{"formula": "3C-SiC (space group F-43m) with 0.926% of the C atoms replaced by Te (4.5×10²⁰ cm⁻³)", "case": "without spin-orbit coupling, periodic arrangement of neutral dopant atoms, undoped bulk r2SCAN cell dimensions", "xc": "TASK on r²SCAN geometries", "remark": "not checked against measurements", "shift of the valence band edge on doping (aligned at the host's cores) [eV]": 0.001, "spectral weight kept by the valence band edge [%]": 97, "share of the valence band edge on Te [%]": 2.5, "shift of the conduction band edge on doping (aligned at the host's cores) [eV]": -0.115, "spectral weight kept by the conduction band edge [%]": 97, "share of the conduction band edge on Te [%]": 1.7}
{"formula": "InGaZnO₄ (space group R3m) with 6.25% Hf substitution on the Zn sublattice (7.7×10²⁰ cm⁻³)", "case": "Ga/Zn layer-ordered crystal, periodic neutral dopants, pristine r2SCAN cell, no SOC", "xc": "r2SCAN", "remark": "not checked against measurements", "shift of the valence band edge on doping (aligned at the host's cores) [eV]": -0.078, "spectral weight kept by the valence band edge [%]": 80, "share of the valence band edge on Hf [%]": 0.1, "shift of the conduction band edge on doping (aligned at the host's cores) [eV]": -0.043, "spectral weight kept by the conduction band edge [%]": 99, "share of the conduction band edge on Hf [%]": 0.6}